When the Va_{Te}^{×} defect in TaWSe3Te [P3m1, #156] (cell size N_atoms = 24) is calculated with r²SCAN+rVV10, the density of states within about 0.4 eV of the Fermi level is 0.336 states/eV per atom.

We ran DFT (LDA) on Bi2V3 [R-3m, #166] and found that its density of states within about 0.4 eV of the Fermi level is 0.909 states/eV per atom.

When As substituting for O (next to 1 Nb and 2 W) in Nb2WMoO8 [Pmmm] (6.25% As) is calculated with DFT-PBEsol, the density of states within about 0.4 eV of the Fermi level is 0.445 states/eV per atom.

We ran r²SCAN+D3(BJ) on Nb4S5Te3 [Cm, #8] and found that its density of states within about 0.4 eV of the Fermi level is 0.657 states/eV per atom.